HSE06 run on KAgAl2Cl8 [#148] finished: calculated smallest direct gap = 5.50 eV, calculated electronic band gap E_g with SOC included = 5.31 eV
r2SCAN+rVV10 shifted to the HSE06 gap run on SrSn3Se4 [#6] finished: calculated E_onset − E_g = 0.11 eV, E_onset (direct absorption, α = 10/μm) = 1.68 eV, 589 nm absorption coefficient due to k-conserving transitions = 26 per μm, ideal solar cell efficiency η (thickness L = 0.5 μm, direct absorption) = 26.3 %
r²SCAN run on Yb2RhRuO6 [#12] finished: number of 5d electrons per ytterbium atom in filled states = 1.0, barycentre of the filled part of the Yb 5d band referenced to the Fermi energy = -5.25 eV, number of 4f electrons per ytterbium atom in filled states = 13.3, barycentre of the filled part of the Yb 4f band referenced to the Fermi energy = -1.40 eV, number of 4d electrons per rhodium atom in filled states = 7.3, barycentre of the filled part of the Rh 4d band referenced to the Fermi energy = -3.19 eV
r²SCAN run on CaGa4 [#12] finished: electronic density of states at the Fermi level N(E_F) = 0.15 per eV per atom
r²SCAN run on Ba2MnIr3O12 [#166] finished: net magnetic moment μ = 0.1 Bohr magnetons per atom
r²SCAN run on Ga2GeV12S24 [#44] finished: atomic volume = 18 Å^3/atom
r²SCAN run on La2ScZn3Ga4 [#115] finished: Drude plasma energy ħΩ_p = 2.81 eV, rms electron group velocity at E_F = 4.21 ×10⁵ m/s, resistivity–mean free path product (ρλ) = 35.9 ×10⁻¹⁶ Ω m², lowest plasma frequency ω_p = 1.11 eV, plasma frequency along the direction where it is highest = 3.35 eV, resistivity × MFP along the best axis = 26.4 ×10⁻¹⁶ Ω m²
r²SCAN run on YWC2 [#62] finished: electronic density of states at the Fermi level N(E_F) = 0.28 per eV per atom
r²SCAN run on Li2Ti2Ir2GaSi [#115] finished: interband part of Im ε(ω) at a photon energy of 0.5 eV = 7.6, interband part of Im ε(ω) at a photon energy of 0.75 eV = 2.3, interband part of Im ε(ω) at a photon energy of 1 eV = 1.0, interband part of Im ε(ω) at a photon energy of 1.25 eV = 0.69, interband part of Im ε(ω) at a photon energy of 1.5 eV = 0.73, interband part of Im ε(ω) at a photon energy of 2 eV = 13
r²SCAN run on Mn2Zn [#63] finished: net magnetic moment μ = 0.0 Bohr magnetons per atom
r2SCAN+rVV10 run on TlPbDyCl6 [#163] finished: atomic volume = 32 Å^3/atom
r²SCAN run on Ta2NbRh [#131] finished: absorption cross section per unit volume of a small sphere in water from 400 to 700 nm = 9.3 μm²/μm³, absorption cross section per unit volume of a small sphere in water from 700 to 1350 nm = 2.8 μm²/μm³
r2SCAN+rVV10 run on Sr2SnSe2S2 [#11] finished: atomic volume = 28 Å^3/atom
r2SCAN+rVV10 run on RbAgPuSe3 [Cmcm] finished: formation enthalpy = -1.3 eV/atom
r2SCAN+rVV10 run on Cs3Ba2US6 [C2/m] finished: elastic constant C44 = 16.5 GPa, elastic constant C55 = 18.4 GPa, elastic constant C66 = 19.0 GPa, elastic constant C15 = -4.8 GPa, elastic constant C25 = 6.5 GPa, elastic constant C35 = 1.4 GPa
r²SCAN run on Sr2RhAg [#11] finished: average partial charge on strontium by Bader partitioning = 1.27 e, average partial charge on rhodium by Bader partitioning = -1.56 e, average partial charge on silver by Bader partitioning = -0.97 e